DFT results

When MgZn2O3 [Cm, #8] is calculated with DFT-LDA, the CBM effective mass is 0.21 m_0.